According to DFT-PBEsol, Cu2InGaO4 (space group C2/m) has a formation energy from the elements of -1.24 eV atom⁻¹.
According to DFT-PBE, AlTaO4 (space group I-4m2) has a formation energy from the elements of -2.88 eV atom⁻¹.
At the DFT-PBE level, In2Pt (space group I4/mcm) shows a formation energy from the elements of -0.39 eV atom⁻¹.
According to DFT-PBEsol, TiNbO4 (space group Cmmm) has a formation energy from the elements of -2.91 eV atom⁻¹.
At the PBE+U level, bismuth nickelate (space group P-1) shows a formation energy from the elements of -1.37 eV atom⁻¹.
At the r²SCAN+rVV10 level, Fe2MgSr3O6 (space group P4/mmm) shows a formation energy from the elements of -2.43 eV atom⁻¹.
At the DFT-PBEsol level, YSi2NbO8 (space group I-4) shows a formation energy from the elements of -2.92 eV atom⁻¹.
According to DFT-PBE, lutetium niobate (space group P-4m2) (remark: doubtful: it includes the strain energy of another functional's geometry) has a formation energy from the elements of -2.89 eV atom⁻¹.
At the SevenNet-l3i5 (machine-learned potential) level, ZrAl2BaSe6 (space group I-42m) shows a formation energy from the elements of -0.96 eV atom⁻¹.
At the PBEsol+D3(BJ) level, Al2NP (space group P3m1) shows a formation energy from the elements of -0.77 eV atom⁻¹.
According to r²SCAN+D3(BJ), MoReSe4 (space group Cm) has a formation energy from the elements of -0.46 eV atom⁻¹.
At the revPBE level, TiWTe8 (space group P422) (remark: doubtful: it includes the strain energy of another functional's geometry) shows a formation energy from the elements of -0.15 eV atom⁻¹.